Calculated properties

crystal; symmetry; system; functional; E_surf of the energetically most favourable (100) termination [J/m2]
Cu4S3; P6_3/m; face: (1 0 0); DFT (r2SCAN); 0.37
Na2Zn5S6; P-4m2; face: (1 0 0); r2SCAN+rVV10; 0.66
potassium metaphosphate; P2_13; face: (1 0 0); DFT (r2SCAN); 0.35